Computed values

Formula  Case  Theory  Remark  Result
amorphous Ga-Zn-O with Ga:Zn = 5:1  O atom (bonded to 3 Ga; 3.59 Å from the defect) at an O vacancy (charge 0; the missing O was bonded to 2 Ga and 1 Zn; nearest metals Ga at 1.6 Å, Ga at 1.8 Å, Zn at 2.5 Å, Ga at 3.0 Å and Ga at 3.3 Å)  r2SCAN  not checked against measurements; a learned potential made the glass; with the core hole its sign may differ  O 1s binding energy shift in the initial-state approximation, relative to the O mean in the pristine film 0.64 eV; change in the atom's initial-state O 1s binding energy on introducing the defect -0.05 eV
amorphous 2:2:1 indium-gallium-zinc oxide  O atom (bonded to 1 In, 1 Ga and 2 Zn; 3.64 Å from the defect) at interstitial H (charge +1; as a hydroxyl; nearest metals Ga at 2.2 Å, Ga at 2.5 Å, Ga at 2.7 Å, In at 2.8 Å and Ga at 3.3 Å)  r2SCAN  not checked against measurements; a learned potential made the glass; without the cell's charged background, about 0.2 eV higher per unit of positive charge; with the core hole its sign may differ  O 1s binding energy shift in the initial-state approximation, relative to the O mean in the pristine film -0.01 eV; change in the atom's initial-state O 1s binding energy on introducing the defect 0.01 eV
amorphous 4:2:3 indium-gallium-zinc oxide  O atom (bonded to 2 In, 1 Ga and 1 Zn; 3.61 Å from the defect) at an O vacancy holding one H (charge +1; as H on metal; the missing O was bonded to 1 In, 1 Ga and 2 Zn; nearest metals Zn at 1.8 Å, Zn at 2.1 Å, In at 2.5 Å, Ga at 2.9 Å and Zn at 3.4 Å)  r2SCAN  not checked against measurements; a learned potential made the glass; without the cell's charged background, about 0.2 eV higher per unit of positive charge; with the core hole its sign may differ  O 1s binding energy shift in the initial-state approximation, relative to the O mean in the pristine film 0.48 eV; change in the atom's initial-state O 1s binding energy on introducing the defect -0.09 eV
amorphous In-Ga-Zn oxide (In:Ga:Zn = 2:3:1)  O atom (bonded to 3 In and 1 Zn; 3.36 Å from the defect) at an O vacancy (charge 0; the missing O was bonded to 1 In and 2 Ga; nearest metals In at 1.4 Å, Ga at 2.0 Å, Ga at 2.5 Å, Zn at 3.5 Å and Ga at 3.5 Å)  r2SCAN  not checked against measurements; a learned potential made the glass; with the core hole its sign may differ  O 1s binding energy shift in the initial-state approximation, relative to the O mean in the pristine film 0.34 eV; change in the atom's initial-state O 1s binding energy on introducing the defect -0.22 eV
underdense amorphous InGaZnO₄ of density 5.53 g/cm³  O atom (bonded to 2 In and 2 Ga; to 1 In and 2 Ga without the defect; 2.83 Å from the defect) at interstitial H (charge -1; as a hydroxyl; nearest metals Ga at 2.4 Å, Ga at 2.5 Å, Zn at 2.5 Å, Zn at 2.7 Å and In at 2.9 Å)  r2SCAN  not checked against measurements; a learned potential made the glass; metals trap two of the electrons, and in HSE06 such forms are almost never as stable as charge +1; includes a lasting rearrangement of the glass; without the cell's charged background, about 0.2 eV higher per unit of positive charge; with the core hole its sign may differ  O 1s binding energy shift in the initial-state approximation, relative to the O mean in the pristine film 0.37 eV; change in the atom's initial-state O 1s binding energy on introducing the defect -0.19 eV
amorphous In-Ga-Zn oxide (In:Ga:Zn = 5:1:6)  O atom (bonded to 1 In and 3 Zn; 2.58 Å from the defect) at interstitial H (charge -1; as a hydroxyl; nearest metals Zn at 2.4 Å, In at 2.6 Å, In at 2.8 Å, In at 2.9 Å and In at 3.1 Å)  r2SCAN  not checked against measurements; a learned potential made the glass; metals trap two of the electrons, and in HSE06 such forms are almost never as stable as charge +1; includes a lasting rearrangement of the glass; without the cell's charged background, about 0.2 eV higher per unit of positive charge; with the core hole its sign may differ  O 1s binding energy shift in the initial-state approximation, relative to the O mean in the pristine film 0.54 eV; change in the atom's initial-state O 1s binding energy on introducing the defect 0.05 eV
amorphous Ga-Zn-O with Ga:Zn = 1:5  O atom (bonded to 1 Ga and 3 Zn; 2.88 Å from the defect) at interstitial H (charge -1; as H on metal; nearest metals Zn at 1.6 Å, Zn at 1.8 Å, Zn at 2.6 Å, Ga at 2.9 Å and Zn at 3.2 Å)  r2SCAN  not checked against measurements; a learned potential made the glass; usually not the lowest form at this charge; without the cell's charged background, about 0.2 eV higher per unit of positive charge; with the core hole its sign may differ  O 1s binding energy shift in the initial-state approximation, relative to the O mean in the pristine film 0.48 eV; change in the atom's initial-state O 1s binding energy on introducing the defect -0.06 eV
amorphous In-Ga-Zn oxide (In:Ga:Zn = 1:2:1)  O atom (bonded to 2 In, 1 Ga and 1 Zn; 3.56 Å from the defect) at interstitial H (charge -1; as a hydroxyl; nearest metals Ga at 2.3 Å, In at 2.4 Å, Ga at 2.6 Å, Zn at 2.6 Å and In at 2.6 Å)  r2SCAN  not checked against measurements; a learned potential made the glass; metals trap two of the electrons, and in HSE06 such forms are almost never as stable as charge +1; includes a lasting rearrangement of the glass; without the cell's charged background, about 0.2 eV higher per unit of positive charge; with the core hole its sign may differ  O 1s binding energy shift in the initial-state approximation, relative to the O mean in the pristine film 0.32 eV; change in the atom's initial-state O 1s binding energy on introducing the defect 0.33 eV
amorphous 2:1:1 indium-gallium-zinc oxide  O atom (bonded to 1 In, 1 Ga and 1 Zn; 2.76 Å from the defect) at an O vacancy holding one H (charge +1; as H on metal; the missing O was bonded to 2 In, 1 Ga and 1 Zn; nearest metals In at 2.1 Å, Zn at 2.2 Å, In at 2.2 Å, Ga at 2.5 Å and Zn at 3.0 Å)  r2SCAN  not checked against measurements; a learned potential made the glass; without the cell's charged background, about 0.2 eV higher per unit of positive charge; with the core hole its sign may differ  O 1s binding energy shift in the initial-state approximation, relative to the O mean in the pristine film 0.49 eV; change in the atom's initial-state O 1s binding energy on introducing the defect 0.14 eV
amorphous 3:1:1 indium-gallium-zinc oxide  O atom (bonded to 3 In and 1 Ga; to 2 In and 2 Zn without the defect; 3.56 Å from the defect) at interstitial H (charge -1; as a hydroxyl; nearest metals In at 2.5 Å, In at 2.6 Å, In at 2.7 Å, Zn at 2.8 Å and In at 2.8 Å)  r2SCAN  not checked against measurements; a learned potential made the glass; metals trap two of the electrons, and in HSE06 such forms are almost never as stable as charge +1; includes a lasting rearrangement of the glass; without the cell's charged background, about 0.2 eV higher per unit of positive charge; with the core hole its sign may differ  O 1s binding energy shift in the initial-state approximation, relative to the O mean in the pristine film -0.47 eV; change in the atom's initial-state O 1s binding energy on introducing the defect -0.93 eV
amorphous In-Zn-O with In:Zn = 1:1  O atom (bonded to 2 In and 2 Zn; 2.79 Å from the defect) at interstitial H (charge +1; as a hydroxyl; nearest metals Zn at 2.3 Å, Zn at 2.5 Å, In at 2.7 Å, Zn at 2.7 Å and In at 2.9 Å)  r2SCAN  not checked against measurements; a learned potential made the glass; includes a lasting rearrangement of the glass; without the cell's charged background, about 0.2 eV higher per unit of positive charge; with the core hole its sign may differ  O 1s binding energy shift in the initial-state approximation, relative to the O mean in the pristine film -0.11 eV; change in the atom's initial-state O 1s binding energy on introducing the defect 0.03 eV
amorphous 1:1:2 indium-gallium-zinc oxide  O atom (neighbours Ga at 1.83 Å (which has 4 O), Zn at 1.87 Å (4 O), Zn at 1.93 Å (4 O)), no defects, quench #4  r2SCAN  not checked against measurements; a learned potential made the glass  O 1s binding energy shift in the initial-state approximation, relative to the O mean in the pristine film -0.08 eV